We ran r2SCAN+D3(BJ) on MgCdS₂ (P1) and found that its computed band gap is 2.5 eV. We ran MACE-MPA-0 (machine-learned potential) on NaBiHf2O6 (Imm2) (+2% uniaxial strain along [001]) and found that its energy relative to the unstrained cell is 2.660 meV/atom and its uniaxial stress, positive in tension is 3.136 GPa.